Computed values

## Y₄Cu₃Al₅ (C2/m, no. 12)
r2SCAN results
density: 5.01 g/cm³
energy above competing phases: 53 meV/atom
cohesive energy: 4.30 eV/atom
states at Fermi level: 0.65 per eV per atom

## Lu₂B₃ (Cmcm, no. 63)
r2SCAN results
density: 9.87 g/cm³
energy above competing phases: 61 meV/atom
cohesive energy: 6.08 eV/atom
states at Fermi level: 0.27 per eV per atom

## KNi₂TeO₆ (P2₁, no. 4)
PBE results
density: 4.12 g/cm³
energy above competing phases: -12 meV/atom
cohesive energy: 4.22 eV/atom

## Na₃Ni₁₀O₂₀ (Pmma, no. 51)
r²SCAN+rVV10 results
density: 4.31 g/cm³
energy above competing phases: 6 meV/atom
cohesive energy: 4.50 eV/atom

## CsKO (R-3m, no. 166)
rev-vdW-DF2 results
density: 3.71 g/cm³
energy above competing phases: 9 meV/atom

## Ca₂Mo₃O₈ (P6₃mc, no. 186)
r²SCAN+U results
density: 5.03 g/cm³
energy above competing phases: 135 meV/atom

## CsFeCrO₄ (Pna2₁, no. 33)
r²SCAN+U results
density: 3.95 g/cm³
energy above competing phases: 105 meV/atom

## U₄MoSi₃ (I4/mcm, no. 140)
r2SCAN results
density: 12.02 g/cm³
cohesive energy: 5.55 eV/atom
states at Fermi level: 0.94 per eV per atom

## ScNbC₂ (P6₃/mmc, no. 194)
r2SCAN results
density: 5.71 g/cm³
cohesive energy: 7.05 eV/atom
states at Fermi level: 0.16 per eV per atom

## NaLa₂BiO₆ (P2₁/c, no. 14)
r2SCAN results
density: 6.85 g/cm³
energy above competing phases: 20 meV/atom
cohesive energy: 5.36 eV/atom

## sodium alanate (C2, no. 5)
PBE results
density: 1.09 g/cm³
cohesive energy: 2.39 eV/atom
measured: NaAlH4 (tetragonal, I41/a): density 1.28 g/cm³

## LuFeCo (P4122)
r2SCAN results
density: 10.51 g/cm³
energy above competing phases: -26 meV/atom
cohesive energy: 4.77 eV/atom
states at Fermi level: 0.49 per eV per atom

## LiAgF4 (I4/mcm)
r²SCAN+rVV10 results
density: 4.62 g/cm³
energy above competing phases: 29 meV/atom
cohesive energy: 3.27 eV/atom

## Pb₂Al₂Sb₂Te₃ (R-3m, no. 166)
r²SCAN+rVV10 results
density: 6.07 g/cm³
energy above competing phases: 72 meV/atom
cohesive energy: 3.29 eV/atom

## Ca3Bi2 (P-3m1)
r²SCAN+rVV10 results
density: 5.11 g/cm³
cohesive energy: 3.38 eV/atom

## Rb₂AuBi (Cmcm, no. 63)
r²SCAN+rVV10 results
density: 6.24 g/cm³
energy above competing phases: -29 meV/atom
cohesive energy: 2.47 eV/atom

## rubidium hexachloroplumbate (Fm-3m, no. 225)
r2SCAN results
density: 3.60 g/cm³
energy above competing phases: -48 meV/atom
cohesive energy: 2.91 eV/atom

## Mn₃SeS₂ (P-62m, no. 189)
r2SCAN results
density: 4.75 g/cm³
energy above competing phases: 34 meV/atom
cohesive energy: 4.05 eV/atom

## Na₃VOS₃ (Cmc2₁, no. 36)
r2SCAN results
density: 2.29 g/cm³
energy above competing phases: -26 meV/atom
cohesive energy: 4.02 eV/atom

## YAuAl (Pnma, no. 62)
PBE results
density: 8.23 g/cm³
energy above competing phases: -87 meV/atom
cohesive energy: 4.38 eV/atom
states at Fermi level: 0.56 per eV per atom

## NaMn(SO₄)F (C2/c, no. 15)
r2SCAN results
density: 3.24 g/cm³
energy above competing phases: -5 meV/atom
cohesive energy: 4.50 eV/atom

## Li₄Co₇O₁₄ (C2/m, no. 12)
r²SCAN+U results
density: 4.88 g/cm³
energy above competing phases: 41 meV/atom

## vanadium monoxide (P6₃/mmc, no. 194)
r2SCAN results
density: 5.74 g/cm³
cohesive energy: 5.97 eV/atom
measured: VO (Fm-3m): cohesive energy 6.193 eV per atom (heats of formation); VO (rock-salt, Fm-3m): density 5.758 g/cm³ (287 K)

## Ni₂Al₂O₅ (C2/m, no. 12)
r²SCAN+U results
density: 4.95 g/cm³
energy above competing phases: 39 meV/atom

## ZnNiS₂ (Pc, no. 7)
r²SCAN+rVV10 results
density: 4.29 g/cm³
cohesive energy: 3.81 eV/atom

## Li₄VO₄F (Cc, no. 9)
PBE results
density: 2.49 g/cm³
energy above competing phases: 2 meV/atom
cohesive energy: 5.05 eV/atom

## CsAlSeI₂ (Immm, no. 71)
r²SCAN+rVV10 results
density: 4.08 g/cm³
energy above competing phases: 17 meV/atom
cohesive energy: 3.29 eV/atom

## LaY3S6 (P21/m)
r2SCAN results
density: 4.12 g/cm³
energy above competing phases: -11 meV/atom
cohesive energy: 5.86 eV/atom

## wurtzite ammonium fluoride
PBE results
density: 0.99 g/cm³
energy above competing phases: -47 meV/atom
cohesive energy: 3.51 eV/atom
measured: density 1.009 g/cm³ (solid, 298 K)

## scheelite zirconium germanate
r²SCAN+rVV10 results
density: 6.06 g/cm³
energy above competing phases: -15 meV/atom
cohesive energy: 6.45 eV/atom

## Rb₂OsAs₂ (Ibam, no. 72)
r2SCAN results
density: 5.32 g/cm³
energy above competing phases: 136 meV/atom
cohesive energy: 3.39 eV/atom
states at Fermi level: 0.68 per eV per atom

## CaLaSbBr2 (P21/m)
PBE results
density: 4.09 g/cm³
energy above competing phases: 87 meV/atom
cohesive energy: 3.98 eV/atom